Simulation summary

At the GGA-PBE level, a nanosheet of Hf3Se8Zr shows an ionisation energy of 5.6 eV. According to GGA-PBEsol, a sheet of ZnH2O2 has an ionisation energy of 3.7 eV. At the HSE level, a sheet of Sn2GeS6 (on the lattice of Sn2GeSe6) shows an ionisation energy of 7.6 eV. At the GGA-PBEsol level, a sheet of BiSbSe2Te shows an ionisation energy of 5.6 eV. At the WC level, a sheet of SrGeO2 shows an ionisation energy of 3.3 eV. According to optB88-vdW, a nanosheet of GeS4Sn has an ionisation energy of 6.7 eV. At the GGA-PBE level, a nanosheet of BrPZn2 (remark: doubtful) shows an ionisation energy of 4.2 eV. According to PBE+D3(BJ), a sheet of GeSe2 (+3.2% biaxial strain in its plane) has an ionisation energy of 5.9 eV.